Q: What does r2SCAN+D3(BJ)-ATM give for neutral V(O) (site 1 of 4) in orthorhombic magnesium cadmium zinc oxide (Mg₂CdZnO₄) (Pmm2) (32-atom cell, chemical potentials of the pure elements)?
A: The formation energy is 5.17 eV.